{"compound": "tetragonal (P42/nmc) phase of Hf0.5Zr0.5O2 with cation-site La on 3.12% of cation sites and anion-site F on 1.56% of anion sites", "system": "fully relaxed Zr16Hf15LaO63F supercell, one special quasi-random structure", "method": "hybrid DFT (HSE06)", "remark": "not checked against measurements; the tetragonal cell is distorted, and is tetragonal only on average", "shortest pseudocubic lattice parameter [Å]": 5.102, "b_pc (a_pc ≤ b_pc ≤ c_pc) [Å]": 5.111, "maximum pseudocubic lattice parameter [Å]": 5.245}
{"compound": "CHCHCHCHC adsorbed on N/Ti-terminated TiN(100)", "method": "optB88-vdW//rev-vdW-DF2", "remark": "the same calculation in rev-vdW-DF2 missed its lab check", "formation energy (reference species: CH4(g), H2(g)) [eV]": 7.51}
{"compound": "protonolysis reaction SiHCl3(g) + N2H4(g) → SiCl3NHNH2(g) + H2(g)", "method": "transition-state theory with Eckart tunneling on CCSD(T)//ωB97X-D3(BJ)", "remark": "the same calculation in ωB97M-V missed its lab check on rates", "log10 k at 100 °C (high-pressure limit, k in cm³ molecule⁻¹ s⁻¹)": -34.0, "log10 k at 200 °C (high-pressure limit, k in cm³ molecule⁻¹ s⁻¹)": -30.0, "log10 k at 300 °C (high-pressure limit, k in cm³ molecule⁻¹ s⁻¹)": -27.3, "log10 k at 400 °C (high-pressure limit, k in cm³ molecule⁻¹ s⁻¹)": -25.3}
{"compound": "β-Si3N4(0001) with 6.0 NH2/nm² and 6.0 NH/nm²", "system": "band of the bend of NH bonded to Hf and Si (one mode per cell) at the reacting site after the step N-H* + Hf(MeCp)2Me(OMe) → N-Hf(MeCp)2(OMe)* + CH4, in-plane cell area of 1.5 nm²", "method": "rev-vdW-DF2", "remark": "not checked against measurements; the product may have lower forms", "infrared intensity per cell for polarization perpendicular to the surface [km/mol]": 64}
{"compound": "zinc-blende SiGe", "space_group": "F-43m", "system": "interstitial C, an ordered alloy, net spin 1 μB at charge +1 and 0 μB at charge 0", "method": "hybrid DFT (HSE06)", "remark": "such barriers missed their lab check, and real ones can be far lower", "classical electron-capture energy barrier from the crossing of the configuration-coordinate curves, initial charge +1 [eV]": 1.16, "Marcus-theory energy barrier to electron capture, initial charge +1 [eV]": 1.21, "classical barrier for hole capture at charge state 0 (configuration-coordinate diagram) [eV]": 0.07, "nonradiative hole capture barrier in the Marcus approximation, charge state 0 before capture [eV]": 0.06}
{"compound": "bare Ru(0001)", "system": "surface Ru atom (bonded to 9 Ru, and to N of the adsorbate; 0.1 Å above the adsorbate-free surface's top heavy atom) beside reacted N2O (split into N2 (on Ru) and O (on Ru)), coverage 0.99 per nm²", "method": "r2SCAN ΔSCF on r2SCAN+rVV10 geometries", "remark": "other products may be lower", "Ru 3d5/2 BE (vs. E_F, one-point calibration to experiment) [eV]": 279.94, "Ru 3d5/2 CLS relative to the substrate component [eV]": -0.05, "Ru 3d5/2 XPS shift due to initial-state effects, measured from the substrate's own peak [eV]": -0.11, "Ru 3d5/2 XPS shift due to final-state effects, measured from the substrate's own peak [eV]": 0.06}
{"compound": "niobium indium carbide MAX phase", "system": "crystal structure from r2SCAN", "method": "DFT (r2SCAN)", "(ρ₀λ)_a, constant mean free path [×10⁻¹⁶ Ω m²]": 12.7, "ρλ along the c axis at constant λ [×10⁻¹⁶ Ω m²]": 21.5, "ρ·λ (constant-MFP model, with ρ taken as 3/Tr σ) [×10⁻¹⁶ Ω m²]": 14.7}
{"compound": "a free-standing (111) film of 5 cation layers cut from monoclinic (P21/c) HfO2", "system": "with 3 H2O taken up on each face per 49 Å² cell", "method": "one-shot HSE06 on r2SCAN+rVV10 orbitals and geometries", "remark": "this method missed its lab check; sensitive to the arrangement of H; the k-mesh can miss a band edge", "IP (bulk VBM, average of both sides) [eV]": 7.41}
{"compound": "zinc atom replacing tin in a free-standing 1T-SnS2 monolayer", "method": "rev-vdW-DF2", "remark": "the same atoms are lower as another defect; one charge is never the lowest in HSE06 (negative U); its spin or shape changed in this method; such values missed their lab check", "donor level (1+/0) above E_v [eV]": -0.17, "donor ionization energy (1+/0) [eV]": 1.65, "vacuum-referenced (+1/0) charge transition level [eV]": -7.12}
{"compound": "the aqueous cleavage of the Si-N bond of Si(OH)3-NHSiH3 (a cluster model of silicon nitride) by H3PO4", "system": "3 further explicit waters, etchant at 1 mol/L, associative path", "method": "ωB97M-V/C-PCM//B3LYP-D4", "remark": "this method missed its lab check; ωB97M-V's Si-N barriers are far below those from measured etch rates", "activation free energy at 25 °C (largest rise from the reactants or any earlier minimum) [kJ mol⁻¹]": 39.8, "decadic logarithm of the Eyring–Polanyi rate per bond in s⁻¹ at 25 °C with etchant at 1 mol dm⁻³": 5.8}
{"compound": "non-crystalline SiO2 with 4.1 surface OH groups per square nanometer", "system": "reaction [C2F3O2]* + Hf(NMe2)4 → NMe2* + [C2F3O2]Hf(NMe2)3 (Hf(NMe2)4 = tetrakis(dimethylamido)hafnium) at a full inhibitor layer of CF3COOH (bound by CF3COOH + OH* → C2O2F3* + H2O; 3.4 per nm²), less one molecule per cell,, at a gas pressure of 10 Pa, in a 1.45 nm² simulation cell", "method": "transition-state theory on rev-vdW-DF2//r2SCAN+rVV10", "remark": "not checked against measurements; a higher saddle may lie on the way; an unconfirmed saddle; one patch of a glass that a learned potential made; the slab has a lower form; with estimated vibrations", "Arrhenius activation energy of the reaction from the adsorbed state at 250 °C [eV]": 0.36, "lg(k/s⁻¹) for the reaction starting from the adsorbed state, 250 °C": 6.5, "log10 of the rate constant of the reverse reaction in s⁻¹ at 250 °C": 6.1, "log10 of the fraction of impinging molecules that react at 250 °C": -8.0}
{"compound": "Y-substituted m-phase HfO2 (P21/c) with an Y cation fraction of 12.5% and a compensating O-vacancy fraction of 3.12%", "system": "on a (001) polar-phase template at 0% epitaxial strain, in its own energetically favored orientation, one Hf28Y4O62 quasirandom configuration", "method": "DFT (r2SCAN)", "remark": "not checked against measurements", "mean static dielectric constant at fixed strain": 17.4, "clamped out-of-plane static dielectric constant with the long axis normal to the film and the 2-fold axis in-plane": 15.4, "tr(ε_∞)/3": 4.44, "lowest principal static κ at fixed strain": 15.1, "second-largest principal static permittivity at constant strain": 18.4, "ε_max^S (static, largest principal value)": 18.8}
{"compound": "a-InGaZnO4 obtained at a quenching rate of 3 K ps⁻¹", "system": "Ga atom (bonded to 4 O; to 5 O without the defect; 2.14 Å from the defect) at an O vacancy (charge +2; the missing O was bonded to 2 Ga and 2 Zn; nearest metals Ga at 2.1 Å, Zn at 2.2 Å, Zn at 2.3 Å, Ga at 2.3 Å and In at 3.4 Å)", "method": "HSE06 on r2SCAN geometries", "remark": "such values missed their lab check; a learned potential made the glass", "⁷¹Ga quadrupolar coupling constant C_Q [MHz]": 22.4}
{"compound": "Sc + Co system (two neutral atoms in free space)", "system": "collision: head-on, energy: CM frame, electronic state: lowest found", "method": "scalar-relativistic r2SCAN", "remark": "not checked against measurements", "minimum internuclear distance at a collision energy of 300 eV [Å]": 0.691, "minimum internuclear distance at a collision energy of 1000 eV [Å]": 0.507, "minimum internuclear distance at a collision energy of 3000 eV [Å]": 0.3403}
{"compound": "amorphous Al2O3 surface carrying 7.2 × 10¹⁴ OH/cm²", "system": "band of the bend of OH bonded to two Al (the 6th highest in wavenumber of 6 such; one mode per cell), in-plane cell area of 1.1 nm²", "method": "rev-vdW-DF2", "remark": "such values missed their lab check in r2SCAN+rVV10; one small patch, and a learned potential made the glass", "harmonic normal-mode frequency [cm⁻¹]": 713}
{"compound": "gaseous AlCl(NiPr2)", "system": "name: chloro(diisopropylamido)aluminium", "method": "ωB97M-V without VV10//ωB97X-D3(BJ)", "net dipole moment [D]": 2.55}
{"compound": "near-interface O vacancy in Si2N2O/Si(001)", "system": "1.8 Å into a-Si2N2O from interface 2, 2 Si neighbors (E_F = E_VBM of Si, μ set by O2 molecules)", "method": "HISS", "remark": "one site in one model; a lower state of another sort isn't counted; not checked against measurements", "formation energy of the defect with charge q = +1 [eV]": 5.19}
{"compound": "the reaction CCCCC* → CCCC* + C* on Rh(111)", "method": "optB88-vdW//rev-vdW-DF2", "remark": "not checked against measurements", "ΔE_rxn (species adsorbed separately) [eV]": -0.19}
{"compound": "rutile phase of TiO2", "system": "(111) thin film at an equibiaxial strain of +2%, C2/c phase, axes of the rutile prototype with a ≤ b", "method": "DFT-LDA", "remark": "the same calculation in r2SCAN+rVV10 missed its lab check; functionals give different space groups; r2SCAN+rVV10 missed a lab check of how strain shifts anatase's soft mode; undoped rutile TiO2 comes out much too soft", "soft-mode frequency along the a axis [cm⁻¹]": 68, "soft TO mode frequency for E ∥ b [cm⁻¹]": 68, "frequency of the soft mode polarized along c [cm⁻¹]": 68, "soft-mode fraction of the ionic dielectric constant along a": 0.48, "fraction of the b-axis ionic permittivity due to the soft mode": 0.48, "Δε_soft/ε_ion along c": 0.83}
{"compound": "freestanding (001)-oriented tetragonal ZrO2 (P42/nmc) thin film with a thickness of 6 cation layers", "system": "Miller indices referred to a 3.6 × 3.6 × 5.2 Å cell, 2 HCl adsorbed per 26 Å² surface cell on each side", "method": "HSE06 on r2SCAN+rVV10 geometries", "remark": "not checked against measurements", "surface energy σ (mean of both faces, relative to the crystal and free HCl at 0 K) [J m-2]": -0.09, "energy with respect to the bulk monoclinic (P21/c) phase and isolated HCl at 0 K [meV per cation]": 71.7, "bulk energy of the parent phase with respect to monoclinic P21/c bulk [meV per cation]": 95.3, "ΔE per adsorbed HCl with respect to the clean film (negative when adsorption is favored) [eV]": -1.098}
{"compound": "P42/nmc tetragonal ZrO2, Zn on 6.25% of cation sites, compensating O vacancies on 3.12% of O sites", "system": "fully relaxed Zr30Zn2O62 supercell, one special quasi-random structure", "method": "r2SCAN+rVV10", "ECN of Zn": 3.9, "mean Zn bond length [Å]": 2.003, "ECN of Zr": 6.6, "mean Zr bond length [Å]": 2.151, "ECN of O": 3.4, "mean O bond length [Å]": 2.145}
{"compound": "Au(111) whose terrace holds 0.9 Br atoms per nm²", "system": "etch step *Au + *Br → AuBr(g) (the Au is an adatom, and takes Br from the terrace), surface area of 1.16 nm² per cell", "method": "r2SCAN+rVV10", "remark": "the saddle may be that of another motion", "Au-Br separation at the saddle point (bond formed in the reaction) [Å]": 3.90, "Au-Br distance at the transition state, a bond that the reaction breaks, shorter of two [Å]": 2.69, "Au-Br distance at the transition state, a bond that the reaction breaks, longer of two [Å]": 2.72, "lower bound on the imaginary-mode wavenumber of the transition state [cm⁻¹]": 17}
{"compound": "Zr–S bond cleavage on electron attachment to gas-phase ZrS giving S⁻ and neutral Zr", "method": "PBE0-D3(BJ)//ωB97X-D3(BJ)", "remark": "not checked against measurements; a ground state's spin is unsure; an atom's spin-orbit lowering may be too small", "thermodynamic threshold (T = 0 K) [eV]": 3.70}
{"compound": "Al-doped stepped Ir(211) (one substitutional dopant in the top plane)", "method": "RPBE on rescaled rev-vdW-DF2 geometries", "remark": "the same calculation in rev-vdW-DF2 missed its lab check on pure metals", "Al_Ir defect formation energy with chemical potentials from solid Al and solid Ir [eV]": -2.03, "segregation energy ΔE_seg referenced to a like site 4.6 Å beneath the surface (negative values favour this site) [eV]": -0.72}